DFT results

compound  space group  case  theory  remark  resistivity at 300 K [μΩ cm]
orthorhombic ScNiCu  No. 74  -  r2SCAN meta-GGA  -  23.2
tetragonal Rh₂Cu  No. 139  on the lattice of Au2Cu  DFT (PBEsol)  -  27.2
L12 TiRh₃  -  -  DFT (PBEsol)  -  11.4
Y2Zn3Al  Cm  -  r2SCAN meta-GGA  -  37.9
TiZrZn2  Fm-3m  -  DFT (PBEsol)  doubtful: two programs disagree under PBEsol  33.9
tetragonal ordered Ge₀.₈Si₀.₂  No. 139  -  DFT (PBEsol)  -  18.4
MgScPtAu  F-43m  -  DFT (PBEsol)  doubtful: two programs disagree under PBEsol  12.2
hexagonal Ba₃Y  No. 187  -  DFT (PBEsol)  -  101.7
orthorhombic Sc₂TiN₂  No. 71  -  r2SCAN meta-GGA  -  30.5
Ba2CaAu  P4/mmm  on the lattice of Ba2SrAu  r2SCAN meta-GGA  -  37.8
rhombohedral Zr₂InC  No. 166  -  DFT (PBEsol)  -  15.7
hexagonal Ti₂RhPtGa₂  No. 187  -  r2SCAN meta-GGA  -  31.2
cubic ZrIn₆  No. 225  -  r2SCAN meta-GGA  doubtful: two programs disagree under PBEsol  38.1
hexagonal TiNbAlN  No. 187  -  DFT (PBEsol)  -  23.3
tetragonal Ti₂TaSb  No. 123  -  DFT (PBEsol)  -  22.7
rhombohedral Y₂N  No. 166  -  r2SCAN meta-GGA  -  46.6
cubic RuCoAl₂  No. 225  -  r2SCAN meta-GGA  -  3.4
cubic HfTiMoPd  No. 216  -  DFT (PBEsol)  -  11.1
tetragonal Ti₂VB₂  No. 127  -  r2SCAN meta-GGA  -  25.6
hexagonal HfZrGa  No. 194  -  DFT (PBEsol)  -  49.3
monoclinic CuIn  No. 12  -  DFT (PBEsol)  -  6.8
hexagonal Ti₄InC₂P  No. 187  -  DFT (PBEsol)  -  20.4
tetragonal Ti₃Ga  No. 139  -  DFT (PBEsol)  -  41.1
trigonal V₆Sn₂O  No. 164  on the lattice of Ti6Sn2O  DFT (PBEsol)  doubtful  143.6
TaVMo2  C2/m  -  r2SCAN meta-GGA  -  7.8
Mg3Y3CuSi2  P-62m  -  r2SCAN meta-GGA  doubtful  65.9
Zr2PdN  R3m  -  DFT (PBEsol)  -  47.1
orthorhombic Ti₂LiAl₃  No. 65  -  DFT (PBEsol)  -  17.3
W3N  P6322  -  r2SCAN meta-GGA  -  53.1
Mo5Al  Cmmm  -  r2SCAN meta-GGA  -  32.8
trigonal TaWMo₄  No. 164  -  r2SCAN meta-GGA  -  4.9
orthorhombic Ti₂PtPd  No. 65  -  DFT (PBEsol)  -  17.6